Q: What does HSE06 give for a random substitutional alloy of MgW0.1Mo0.9O4 [P2/c]?
A: The computed band gap including spin-orbit coupling is 4.00 eV, the computed Eg^dir is 4.00 eV and the computed bowing constant of the band gap is 0.55 eV.

Q: What does HSE06 give for a random substitutional alloy of ZnSe0.891S0.109 [F-43m]?
A: The computed band gap including spin-orbit coupling is 2.38 eV and the computed bowing constant of the band gap is 0.32 eV.

Q: What does HSE06 give for a random substitutional alloy of Ba4Nb0.5Ta1.5O9 [P63/m]?
A: The computed band gap including spin-orbit coupling is 5.41 eV and the computed bowing constant of the band gap is 0.49 eV.

Q: What does HSE06 give for a random substitutional alloy of AlSb0.255As0.745 [F-43m]?
A: The computed band gap including spin-orbit coupling is 1.75 eV, the computed Eg^dir is 2.31 eV and the computed bowing constant of the band gap is 0.93 eV.

Task: estimate the HSE06 result for a random alloy of Hf0.9Zr0.1Se3 [P21/m].
Answer: computed band gap including spin-orbit coupling 0.91 eV, computed Eg^dir 1.31 eV and computed bowing constant of the band gap -0.10 eV

Q: What does HSE06 give for a random alloy of Si0.5Ge1.5ON2 [Cmc21]?
A: The computed band gap including spin-orbit coupling is 4.88 eV.

Task: estimate the HSE06 result for a random substitutional alloy of BaZr0.476Ti0.524O3 [Pm-3m].
Answer: computed band gap including spin-orbit coupling 4.01 eV, computed Eg^dir 4.27 eV and computed bowing constant of the band gap -0.42 eV

Task: estimate the HSE06 result for a random substitutional alloy of YScSi2O7 [C2/m].
Answer: computed band gap including spin-orbit coupling 6.42 eV, computed Eg^dir 6.64 eV and computed bowing constant of the band gap 1.15 eV

Q: What does HSE06 give for a random alloy of Al0.633Ga0.367N [P63mc]?
A: The computed band gap including spin-orbit coupling is 4.60 eV and the computed bowing constant of the band gap is 0.50 eV.

Q: What does HSE06 give for a random substitutional alloy of Pb0.867Zn0.133Se [Fm-3m]?
A: The computed band gap including spin-orbit coupling is 0.75 eV.

Task: estimate the HSE06 result for a random substitutional alloy of In0.896Ga0.104Se [P63/mmc].
Answer: computed band gap including spin-orbit coupling 1.24 eV and computed bowing constant of the band gap 0.18 eV

Task: estimate the HSE06 result for a random substitutional alloy of ZnSn0.25Ge0.75P2 [I-42d].
Answer: computed band gap including spin-orbit coupling 1.87 eV, computed Eg^dir 2.05 eV and computed bowing constant of the band gap 0.14 eV

Q: What does r2SCAN give for rhombohedral HfNbC2 [R-3m]?
A: The computed band gap including spin-orbit coupling is 0.00 eV.

Q: What does HSE06 give for a random substitutional alloy of CuAl0.233Sc0.767O2 [P63/mmc]?
A: The computed band gap including spin-orbit coupling is 3.58 eV, the computed Eg^dir is 3.82 eV and the computed bowing constant of the band gap is 0.75 eV.

Q: What does HSE06 give for a random alloy of AgIn0.1Ga0.9Te2 [I-42d]?
A: The computed band gap including spin-orbit coupling is 1.03 eV and the computed bowing constant of the band gap is 0.11 eV.

Q: What does HSE06 give for a random alloy of BeS0.631Se0.369 [F-43m]?
A: The computed band gap including spin-orbit coupling is 3.64 eV, the computed bowing constant of the band gap is 0.60 eV and the SOC-corrected bandgap bowing parameter is 0.67 eV.

Task: estimate the HSE06 result for a random substitutional alloy of La0.1Y0.9NbO4 [C2/c].
Answer: computed band gap including spin-orbit coupling 5.25 eV, computed Eg^dir 5.38 eV and computed bowing constant of the band gap 0.09 eV

Q: What does HSE06 give for a random substitutional alloy of Pb0.622Mg0.378Se [Fm-3m]?
A: The computed band gap including spin-orbit coupling is 1.24 eV.

Task: estimate the HSE06 result for a random substitutional alloy of Sr4Hf0.714Ti2.286O10 [I4/mmm].
Answer: computed band gap including spin-orbit coupling 3.57 eV, computed Eg^dir 3.90 eV and computed bowing constant of the band gap 1.31 eV

Q: What does HSE06 give for a random substitutional alloy of GeSe1.938O0.062 [I-42d]?
A: The computed band gap including spin-orbit coupling is 2.37 eV and the computed Eg^dir is 2.71 eV.

Q: What does HSE06 give for a random substitutional alloy of La0.375Bi0.625VO4 [I41/amd]?
A: The computed band gap including spin-orbit coupling is 4.05 eV, the computed bowing constant of the band gap is 0.76 eV and the SOC-corrected bandgap bowing parameter is 1.09 eV.

Q: What does HSE06 give for a random substitutional alloy of Ba0.381Pb0.619TiO3 [P4mm]?
A: The computed band gap including spin-orbit coupling is 3.28 eV, the computed Eg^dir is 3.71 eV and the computed bowing constant of the band gap is 1.43 eV.

Task: estimate the HSE06 result for a random substitutional alloy of Sc0.625Y0.375AlO3 [Pnma].
Answer: computed band gap including spin-orbit coupling 6.53 eV, computed Eg^dir 6.73 eV and computed bowing constant of the band gap 1.82 eV

Q: What does HSE06 give for a random alloy of Sc0.969Al0.031N [Fm-3m]?
A: The computed band gap including spin-orbit coupling is 0.96 eV, the computed minimum direct band gap over the sampled k-points is 2.09 eV and the computed bowing constant of the band gap is 3.45 eV.